Simulation summary

Formula, Symmetry, Method, ν_NQR(⁷Li) [MHz], Quadrupole coupling constant CQ of ⁷Li [MHz]
orthorhombic Li5N2H, "Imm2, No. 44", r²SCAN, 0.296, 0.591